Computed values

DFT-PBEsol predicts that B2IrTa (P-6m2) has an E_form of -0.19 eV atom⁻¹.